Relaxed structures from a DFT study of a Ga vacancy near the interface of pseudomorphic Al0.25Ga0.75N on GaN(0001)

They can include metastable forms and reference structures, such as a clean host or a free molecule. Learned potentials proposed many of the starting structures, and made any amorphous part.

A periodic cell (Al40Ga279N320, net moment 3 μB), relaxed in HSE06:
639
Lattice="12.7344 11.0283 0 -12.7344 11.0283 0 0 0 25.7721" pbc="T T T"
N -0.002 1.841 0.709
N -4.778 4.594 0.712
N -1.593 4.596 0.708
N 1.589 4.598 0.705
N 4.778 4.596 0.708
N -6.368 7.351 0.667
N -3.185 7.355 0.711
N -0.001 7.353 0.667
N 3.183 7.356 0.711
N 6.366 7.353 0.667
N -11.142 10.107 0.709
N -7.959 10.107 0.705
N -4.774 10.108 0.711
N -1.595 10.109 0.711
N 1.593 10.109 0.712
N 4.772 10.109 0.711
N 7.959 10.108 0.711
N 11.136 10.106 0.705
N -9.551 12.867 0.664
N -6.366 12.869 0.708
N -3.185 12.867 0.667
N -0.001 12.869 0.712
N 3.182 12.867 0.667
N 6.366 12.869 0.711
N 9.548 12.867 0.664
N -4.779 15.622 0.712
N -1.592 15.622 0.712
N 1.589 15.623 0.712
N 4.777 15.622 0.712
N -3.185 18.382 0.711
N -0.002 18.378 0.664
N 3.183 18.38 0.708
Ga -3.184 3.67 1.335
Ga -0.001 3.682 1.338
Ga 3.182 3.676 1.325
Ga -4.781 6.436 1.335
Ga -1.588 6.437 1.334
Ga 1.586 6.438 1.334
Ga 4.779 6.437 1.334
Ga -9.547 9.187 1.338
Ga -6.366 9.184 1.334
Ga -3.184 9.191 1.348
Ga -0.001 9.186 1.335
Ga 3.182 9.191 1.348
Ga 6.365 9.185 1.335
Ga 9.548 9.189 1.347
Ga -11.139 11.95 1.318
Ga -7.96 11.947 1.325
Ga 11.132 11.947 1.325
Ga -4.771 11.95 1.334
Ga -1.597 11.951 1.335
Ga 1.595 11.951 1.335
Ga 4.769 11.951 1.335
Ga 7.962 11.95 1.335
Ga -6.369 14.704 1.348
Ga -3.185 14.699 1.335
Ga -0.001 14.705 1.348
Ga 3.182 14.699 1.335
Ga 6.366 14.704 1.348
Ga -4.782 17.464 1.335
Ga -1.589 17.463 1.335
Ga 1.586 17.464 1.335
Ga 4.78 17.463 1.335
Ga -0.006 20.21 1.325
N -3.181 3.672 3.294
N 0.002 3.681 3.289
N 3.179 3.679 3.281
N -4.777 6.433 3.293
N -1.59 6.434 3.292
N 1.589 6.436 3.292
N 4.775 6.434 3.292
N -9.546 9.19 3.289
N -6.367 9.187 3.292
N -3.184 9.19 3.3
N -0.001 9.19 3.292
N 3.182 9.192 3.3
N 6.365 9.188 3.292
N 9.548 9.189 3.3
N -11.142 11.948 3.29
N -7.96 11.943 3.281
N -4.775 11.948 3.292
N -1.595 11.949 3.293
N 1.592 11.95 3.293
N 4.772 11.949 3.293
N 7.96 11.948 3.292
N 11.137 11.943 3.281
N -6.372 14.703 3.302
N -3.186 14.702 3.293
N -0.001 14.706 3.301
N 3.182 14.704 3.293
N 6.367 14.705 3.301
N -4.78 17.461 3.293
N -1.592 17.463 3.292
N 1.589 17.466 3.294
N 4.777 17.463 3.292
N -0.007 20.216 3.281
Ga 0.001 1.835 3.893
Ga -4.774 4.594 3.93
Ga -1.591 4.596 3.931
Ga 1.591 4.598 3.926
Ga 4.77 4.596 3.931
Ga -6.367 7.351 3.933
Ga -3.184 7.351 3.93
Ga -0.001 7.354 3.933
Ga 3.183 7.353 3.93
Ga 6.365 7.353 3.933
Ga -11.145 10.113 3.893
Ga -7.957 10.108 3.926
Ga -4.776 10.11 3.929
Ga -1.592 10.111 3.93
Ga 1.59 10.111 3.93
Ga 4.775 10.111 3.93
Ga 7.955 10.11 3.93
Ga 11.14 10.108 3.926
Ga -9.555 12.865 3.897
Ga -6.37 12.863 3.931
Ga -3.185 12.866 3.933
Ga -0.001 12.867 3.93
Ga 3.182 12.868 3.933
Ga 6.366 12.865 3.93
Ga 9.551 12.864 3.934
Ga -4.778 15.623 3.931
Ga -1.595 15.624 3.93
Ga 1.591 15.626 3.931
Ga 4.774 15.624 3.93
Ga -3.187 18.378 3.93
Ga -0.003 18.382 3.934
Ga 3.184 18.381 3.931
N -0.194 1.949 5.815
N -11.144 9.886 5.815
N -9.358 12.978 5.817
N -4.774 4.594 5.887
N -1.595 4.606 5.888
N 1.591 4.608 5.885
N 4.776 4.606 5.888
N -6.365 7.349 5.889
N -3.186 7.355 5.886
N -0.002 7.357 5.889
N 3.183 7.357 5.887
N 6.367 7.355 5.888
N -7.95 10.103 5.885
N -4.773 10.109 5.887
N -1.592 10.112 5.887
N 1.59 10.112 5.887
N 4.774 10.112 5.887
N 7.954 10.109 5.887
N 11.131 10.103 5.885
N -6.358 12.863 5.888
N -3.182 12.866 5.888
N 0 12.867 5.887
N 3.181 12.868 5.888
N 6.363 12.866 5.886
N 9.54 12.863 5.889
N -4.779 15.622 5.887
N -1.596 15.62 5.886
N 1.591 15.625 5.887
N 4.776 15.62 5.886
N -3.188 18.376 5.887
N -0.009 18.372 5.89
N 3.19 18.372 5.888
Ga -3.182 3.675 6.525
Ga -4.773 6.431 6.525
Ga -1.595 6.442 6.527
Ga 1.591 6.446 6.527
Ga 4.776 6.442 6.527
Ga -6.357 9.184 6.527
Ga -3.182 9.192 6.525
Ga -0.001 9.195 6.525
Ga 3.182 9.195 6.525
Ga 6.363 9.192 6.525
Ga 9.538 9.183 6.527
Ga -4.768 11.945 6.527
Ga -1.59 11.949 6.525
Ga 1.59 11.949 6.524
Ga 4.772 11.949 6.525
Ga 7.949 11.945 6.527
Ga -6.371 14.703 6.525
Ga -3.187 14.703 6.525
Ga -0.001 14.705 6.524
Ga 3.182 14.706 6.524
Ga 6.368 14.703 6.524
Ga -4.78 17.459 6.525
Ga -1.6 17.454 6.527
Ga 1.591 17.463 6.525
Ga 4.78 17.454 6.527
Ga 0.01 3.714 6.552
Ga 3.171 3.715 6.552
Ga -9.513 9.18 6.552
Ga -7.932 11.918 6.552
Ga 11.114 11.918 6.552
Ga -0.04 20.209 6.552
N -3.184 3.676 8.48
N -0.002 3.686 8.49
N 3.183 3.687 8.488
N -4.775 6.433 8.48
N -1.594 6.436 8.481
N 1.591 6.436 8.482
N 4.775 6.436 8.481
N -9.544 9.184 8.49
N -6.366 9.189 8.482
N -3.184 9.191 8.482
N -0.001 9.192 8.48
N 3.182 9.192 8.482
N 6.365 9.192 8.48
N 9.547 9.189 8.484
N -7.951 11.943 8.488
N -4.774 11.947 8.481
N -1.592 11.948 8.48
N 1.59 11.948 8.48
N 4.773 11.948 8.48
N 7.955 11.947 8.481
N 11.133 11.943 8.488
N -6.369 14.704 8.483
N -3.186 14.704 8.48
N -0.001 14.705 8.482
N 3.183 14.705 8.48
N 6.367 14.704 8.482
N -4.778 17.461 8.48
N -1.595 17.459 8.481
N 1.591 17.461 8.48
N 4.776 17.459 8.481
N -0.009 20.213 8.488
N -11.144 11.947 8.566
Ga 0.016 1.827 9.09
Ga -4.775 4.596 9.118
Ga -1.596 4.598 9.122
Ga 1.592 4.598 9.129
Ga 4.775 4.598 9.122
Ga -6.367 7.351 9.117
Ga -3.185 7.352 9.119
Ga -0.001 7.354 9.117
Ga 3.183 7.353 9.119
Ga 6.366 7.354 9.117
Ga -11.145 10.129 9.09
Ga -7.957 10.109 9.129
Ga -4.777 10.11 9.12
Ga -1.591 10.111 9.118
Ga 1.589 10.111 9.118
Ga 4.775 10.111 9.118
Ga 7.956 10.11 9.12
Ga 11.141 10.109 9.129
Ga -9.569 12.857 9.088
Ga -6.366 12.866 9.122
Ga -3.184 12.866 9.116
Ga -0.001 12.866 9.118
Ga 3.182 12.867 9.115
Ga 6.365 12.865 9.119
Ga 9.547 12.868 9.12
Ga -4.776 15.624 9.118
Ga -1.595 15.623 9.119
Ga 1.592 15.624 9.117
Ga 4.774 15.623 9.119
Ga -3.186 18.378 9.119
Ga -0.002 18.378 9.12
Ga 3.183 18.376 9.122
N -0.011 1.841 11.073
N -4.775 4.597 11.075
N -1.598 4.6 11.077
N 1.593 4.599 11.081
N 4.774 4.6 11.077
N -6.368 7.352 11.07
N -3.185 7.351 11.075
N -0.001 7.354 11.07
N 3.182 7.351 11.076
N 6.366 7.354 11.07
N -11.146 10.1 11.073
N -7.956 10.11 11.081
N -4.778 10.111 11.076
N -1.59 10.111 11.075
N 1.588 10.111 11.075
N 4.776 10.111 11.075
N 7.955 10.111 11.076
N 11.142 10.11 11.081
N -9.543 12.872 11.068
N -6.365 12.864 11.077
N -3.184 12.866 11.07
N -0.001 12.864 11.074
N 3.182 12.866 11.069
N 6.365 12.864 11.075
N 9.546 12.867 11.072
N -4.774 15.625 11.075
N -1.596 15.624 11.075
N 1.593 15.624 11.074
N 4.772 15.624 11.075
N -3.185 18.377 11.076
N -0.002 18.377 11.072
N 3.184 18.374 11.077
Ga -3.185 3.674 11.714
Ga -0.003 3.673 11.7
Ga 3.184 3.671 11.711
Ga -4.778 6.434 11.713
Ga -1.591 6.436 11.714
Ga 1.589 6.435 11.716
Ga 4.776 6.436 11.714
Ga -9.556 9.19 11.7
Ga -6.368 9.188 11.715
Ga -3.185 9.191 11.702
Ga -0.001 9.189 11.713
Ga 3.182 9.191 11.702
Ga 6.366 9.189 11.714
Ga 9.549 9.19 11.704
Ga -11.142 11.948 11.686
Ga -4.774 11.949 11.714
Ga -1.594 11.949 11.713
Ga 1.593 11.949 11.713
Ga 4.772 11.949 11.713
Ga 7.959 11.949 11.714
Ga -7.964 11.952 11.711
Ga 11.141 11.952 11.711
Ga -6.368 14.705 11.703
Ga -3.185 14.702 11.713
Ga -0.001 14.704 11.701
Ga 3.182 14.702 11.713
Ga 6.366 14.704 11.702
Ga -4.779 17.463 11.713
Ga -1.592 17.462 11.714
Ga 1.589 17.462 11.714
Ga 4.777 17.462 11.714
Ga 0.002 20.216 11.711
N 3.182 9.191 13.65
N -0.001 14.704 13.65
N 6.366 14.704 13.65
N -3.185 3.642 13.674
N 3.183 3.643 13.674
N -0.002 3.678 13.65
N -4.806 6.451 13.674
N -1.563 6.452 13.674
N 1.56 6.453 13.675
N 4.804 6.452 13.674
N -9.551 9.189 13.65
N -6.367 9.155 13.675
N -3.184 9.191 13.65
N -0.001 9.156 13.674
N 6.365 9.156 13.674
N 9.548 9.19 13.652
N -11.114 11.965 13.662
N -7.989 11.964 13.674
N -4.746 11.965 13.674
N -1.623 11.965 13.674
N 1.621 11.965 13.673
N 4.744 11.965 13.674
N 7.987 11.965 13.675
N 11.11 11.964 13.674
N -6.368 14.705 13.651
N -3.185 14.67 13.674
N 3.182 14.67 13.673
N -4.807 17.479 13.674
N -1.564 17.478 13.674
N 1.56 17.478 13.674
N 4.805 17.478 13.674
N -0.002 20.183 13.674
Ga 0.002 1.838 14.283
Ga -4.778 4.594 14.29
Ga -1.591 4.594 14.29
Ga 1.589 4.594 14.288
Ga 4.775 4.594 14.29
Al -6.368 7.352 14.276
Ga -3.185 7.354 14.29
Al -0.001 7.353 14.277
Ga 3.182 7.355 14.29
Al 6.366 7.353 14.276
Ga -11.142 10.112 14.283
Ga -7.962 10.109 14.288
Ga -4.775 10.109 14.29
Ga -1.594 10.109 14.29
Ga 1.592 10.109 14.29
Ga 4.772 10.109 14.29
Ga 7.959 10.109 14.29
Ga 11.14 10.109 14.288
Al -9.554 12.865 14.269
Ga -6.369 12.868 14.29
Al -3.185 12.866 14.276
Ga -0.001 12.869 14.29
Al 3.182 12.867 14.276
Ga 6.366 12.868 14.29
Al 9.55 12.866 14.276
Ga -4.778 15.623 14.29
Ga -1.591 15.622 14.29
Ga 1.589 15.623 14.29
Ga 4.776 15.622 14.29
Ga -3.185 18.382 14.29
Al -0.001 18.381 14.276
Ga 3.182 18.383 14.289
N -0.001 1.873 16.243
N -4.807 4.578 16.247
N -1.563 4.578 16.247
N 1.56 4.578 16.246
N 4.805 4.578 16.247
N -6.368 7.352 16.172
N -3.185 7.388 16.247
N -0.001 7.353 16.172
N 3.183 7.388 16.247
N 6.366 7.353 16.172
N -11.114 10.092 16.243
N -7.99 10.092 16.246
N -4.746 10.092 16.247
N -1.623 10.092 16.247
N 1.621 10.092 16.247
N 4.744 10.092 16.247
N 7.988 10.092 16.247
N 11.111 10.092 16.246
N -9.552 12.866 16.168
N -6.368 12.902 16.247
N -3.184 12.867 16.171
N -0.001 12.901 16.247
N 3.182 12.866 16.171
N 6.366 12.902 16.247
N 9.549 12.867 16.171
N -4.807 15.606 16.247
N -1.563 15.606 16.247
N 1.56 15.606 16.247
N 4.804 15.606 16.247
N -3.185 18.415 16.247
N -0.001 18.38 16.171
N 3.182 18.415 16.246
Ga -3.185 3.668 16.849
Al -0.001 3.676 16.843
Ga 3.182 3.667 16.846
Ga -4.784 6.438 16.849
Ga -1.586 6.438 16.849
Ga 1.583 6.437 16.849
Ga 4.781 6.438 16.849
Al -9.553 9.191 16.843
Ga -6.369 9.182 16.849
Al -3.185 9.191 16.845
Ga -0.001 9.182 16.849
Al 3.182 9.191 16.845
Ga 6.366 9.182 16.849
Al 9.55 9.191 16.845
Ga -11.137 11.952 16.846
Ga -7.968 11.952 16.846
Ga -4.769 11.952 16.849
Ga -1.6 11.952 16.849
Ga 1.598 11.952 16.849
Ga 4.767 11.952 16.849
Ga 7.965 11.952 16.849
Ga 11.135 11.952 16.846
Al -6.368 14.705 16.845
Ga -3.185 14.696 16.849
Al -0.001 14.704 16.845
Ga 3.182 14.696 16.849
Al 6.366 14.705 16.845
Ga -4.784 17.466 16.849
Ga -1.586 17.466 16.849
Ga 1.583 17.466 16.849
Ga 4.781 17.466 16.849
Ga -0.001 20.211 16.846
N -0.001 3.676 18.736
N -9.552 9.19 18.736
N -3.184 9.191 18.738
N 3.182 9.191 18.738
N 9.549 9.19 18.737
N -6.368 14.705 18.737
N -0.001 14.704 18.738
N 6.366 14.705 18.738
N -3.185 3.639 18.806
N 3.182 3.639 18.805
N -4.809 6.452 18.806
N -1.561 6.452 18.806
N 1.558 6.452 18.806
N 4.807 6.452 18.806
N -6.368 9.153 18.806
N -0.001 9.153 18.807
N 6.366 9.153 18.807
N -11.111 11.966 18.805
N -7.993 11.966 18.805
N -4.744 11.966 18.806
N -1.625 11.966 18.807
N 1.623 11.966 18.807
N 4.742 11.966 18.807
N 7.99 11.966 18.806
N 11.109 11.966 18.805
N -3.185 14.667 18.806
N 3.182 14.667 18.807
N -4.809 17.48 18.806
N -1.561 17.48 18.806
N 1.558 17.48 18.806
N 4.807 17.48 18.806
N -0.001 20.181 18.805
Ga -0.001 1.846 19.407
Ga -4.783 4.591 19.409
Ga -1.586 4.592 19.408
Ga 1.584 4.591 19.408
Ga 4.781 4.592 19.408
Al -6.368 7.352 19.408
Ga -3.185 7.36 19.41
Al -0.001 7.353 19.408
Ga 3.182 7.36 19.409
Al 6.366 7.353 19.409
Ga -11.137 10.106 19.407
Ga -7.967 10.106 19.408
Ga -4.77 10.106 19.409
Ga -1.6 10.106 19.41
Ga 1.597 10.106 19.41
Ga 4.767 10.106 19.41
Ga 7.964 10.106 19.409
Ga 11.135 10.106 19.408
Al -9.552 12.866 19.407
Ga -6.368 12.874 19.408
Al -3.185 12.867 19.409
Ga -0.001 12.874 19.41
Al 3.182 12.867 19.409
Ga 6.366 12.874 19.41
Al 9.55 12.866 19.407
Ga -4.783 15.62 19.409
Ga -1.586 15.62 19.41
Ga 1.584 15.619 19.41
Ga 4.781 15.62 19.41
Ga -3.185 18.388 19.409
Al -0.001 18.381 19.407
Ga 3.182 18.388 19.408
N -6.368 7.352 21.298
N -0.001 7.353 21.298
N 6.366 7.353 21.299
N -9.552 12.866 21.297
N -3.184 12.867 21.299
N 3.182 12.867 21.299
N 9.549 12.866 21.298
N -0.001 18.38 21.298
N -0.001 1.876 21.367
N -4.809 4.577 21.368
N -1.561 4.577 21.367
N 1.558 4.577 21.367
N 4.807 4.577 21.367
N -3.185 7.39 21.368
N 3.183 7.39 21.368
N -11.111 10.091 21.367
N -7.992 10.091 21.367
N -4.744 10.091 21.367
N -1.625 10.091 21.368
N 1.623 10.091 21.369
N 4.742 10.091 21.368
N 7.99 10.091 21.367
N 11.109 10.091 21.367
N -6.368 12.904 21.367
N -0.001 12.904 21.369
N 6.366 12.904 21.368
N -4.809 15.605 21.368
N -1.561 15.605 21.368
N 1.558 15.604 21.368
N 4.806 15.605 21.368
N -3.185 18.418 21.367
N 3.183 18.417 21.367
Ga -3.185 3.668 21.969
Al -0.002 3.677 21.97
Ga 3.183 3.668 21.968
Ga -4.784 6.437 21.971
Ga -1.586 6.438 21.97
Ga 1.583 6.439 21.969
Ga 4.782 6.438 21.97
Al -9.552 9.19 21.97
Ga -6.368 9.181 21.969
Al -3.185 9.191 21.972
Ga -0.001 9.182 21.971
Al 3.182 9.191 21.972
Ga 6.366 9.182 21.971
Al 9.549 9.19 21.97
Ga -11.136 11.952 21.968
Ga -7.967 11.952 21.968
Ga -4.769 11.952 21.97
Ga -1.6 11.952 21.971
Ga 1.598 11.952 21.971
Ga 4.767 11.952 21.971
Ga 7.965 11.952 21.97
Ga 11.133 11.952 21.968
Al -6.368 14.705 21.97
Ga -3.185 14.696 21.971
Al -0.001 14.705 21.972
Ga 3.182 14.696 21.971
Al 6.366 14.705 21.972
Ga -4.784 17.466 21.971
Ga -1.586 17.466 21.97
Ga 1.583 17.465 21.969
Ga 4.782 17.466 21.97
Ga -0.001 20.21 21.968
N -3.185 3.637 23.926
N 3.183 3.637 23.926
N -0.002 3.677 23.864
N -4.81 6.453 23.928
N -1.559 6.454 23.927
N 1.556 6.455 23.926
N 4.808 6.454 23.927
N -6.367 9.15 23.926
N -9.552 9.19 23.864
N -3.184 9.191 23.866
N -0.001 9.152 23.928
N 3.182 9.191 23.866
N 6.365 9.151 23.928
N 9.548 9.19 23.864
N -11.109 11.967 23.927
N -7.994 11.967 23.926
N -4.742 11.967 23.927
N -1.627 11.968 23.928
N 1.625 11.968 23.929
N 4.74 11.968 23.928
N 7.991 11.967 23.927
N 11.106 11.967 23.926
N -6.368 14.705 23.864
N -3.185 14.665 23.928
N -0.001 14.705 23.866
N 3.182 14.665 23.928
N 6.366 14.704 23.866
N -4.811 17.481 23.928
N -1.559 17.481 23.927
N 1.556 17.481 23.927
N 4.809 17.481 23.927
N -0.001 20.178 23.926
Ga -0.002 1.844 24.525
Ga -4.781 4.593 24.53
Ga -1.59 4.594 24.527
Ga 1.586 4.595 24.524
Ga 4.78 4.594 24.527
Al -6.368 7.352 24.538
Ga -3.185 7.358 24.53
Al -0.001 7.353 24.538
Ga 3.183 7.358 24.529
Al 6.366 7.353 24.539
Ga -11.14 10.106 24.525
Ga -7.963 10.106 24.524
Ga -4.772 10.107 24.529
Ga -1.597 10.107 24.53
Ga 1.595 10.107 24.53
Ga 4.77 10.107 24.53
Ga 7.962 10.107 24.529
Ga 11.135 10.106 24.524
Al -9.551 12.867 24.535
Ga -6.367 12.872 24.527
Al -3.185 12.867 24.539
Ga -0.001 12.872 24.53
Al 3.182 12.867 24.54
Ga 6.366 12.872 24.53
Al 9.548 12.867 24.536
Ga -4.781 15.621 24.53
Ga -1.589 15.621 24.53
Ga 1.586 15.621 24.53
Ga 4.779 15.621 24.53
Ga -3.185 18.385 24.529
Al -0.001 18.379 24.537
Ga 3.183 18.384 24.527
